r²SCAN+U predicts that Ni2Te3O8 in C2/c has a crystallographic density Dx of 5.64 g/cm3 and an E_hull (compound itself excluded from the hull) of -19 meV per atom.

r²SCAN+rVV10 predicts that Mg₅InAl₉Te₂₀ in I-4, tetragonal has a crystallographic density Dx of 4.42 g/cm3, an E_hull (compound itself excluded from the hull) of 0 meV per atom and a crystal binding energy relative to isolated atoms of 3.41 eV/atom.